formula & symmetry & case & functional & remark & A_iso(⁶⁹Ga) [MHz] & b(⁶⁹Ga) (axial hf term, A∥ = a + 2b) [MHz] \\
\hline
wurtzite GaN & - & lithium-beryllium pair (Li_Ga–Be_i), charge +1, spin 1/2, about Cs symmetry, nucleus: Ga with 4 N at 1.89 to 2.03 Å and 1 Li at 2.28 Å, 2.03 Å from the atom with the most spin & HSE06 & the isotropic part lacks core polarization & -91.6 & 3.94 \\
β-Ga2O3 & C2/m & F on O's site next to Ti on Ga's site, charge +1, spin 1/2, on the O site with 3 Ga at a mean 1.91 Å and the Ga site with 6 O at a mean 2.00 Å, about C1 symmetry, nucleus: Ga with 6 O at 1.93 to 2.09 Å, 3.03 Å from the atom with the most spin & HSE06 & the isotropic part lacks core polarization & 131 & 1.57 \\
zinc blende GaAs & F-43m & iron interstitial defect, charge +2, spin 2, about C3v symmetry, nucleus: Ga with 4 As at 2.43 to 2.54 Å and 1 Fe at 2.86 Å, 2.86 Å from the atom with the most spin, mean of 3 alike & PBEsol on HSE06 geometries & the isotropic part lacks core polarization & 2.80 & 2.50 \\